Calculated properties

Task: estimate the HSE06 result for a (10-10)-oriented slab of intermetallic CoPt (about 9 Å thick).
Answer: work function Φ 5.17 eV

Q: What does HISS give for the (10-10) surface of scandium palladium phosphide (ScPdP) (P-62m, #189) (22.6 Å film)?
A: The work function Φ is 2.66 eV.